First-principles data

* carbon (C) (Fd-3m), V_C-mediated N_C diffusion, path: the lowest for long-range travel, charge -1: r2SCAN (remark: a change of spin could lower the barrier; a rival form or path lies close; this method missed its lab check) migration volume (positive if pressure raises the barrier) 0.5 Å³, slope of the migration barrier with tensile biaxial strain in the (001) plane (minimum over orientations) -193 meV/%, slope of the migration barrier with tensile biaxial strain in the (001) plane (maximum over orientations) 60 meV/%, slope of the migration barrier with tensile strain under uniaxial stress along [110] (minimum over orientations) -349 meV/%, slope of the migration barrier with tensile strain under uniaxial stress along [110] (maximum over orientations) 158 meV/%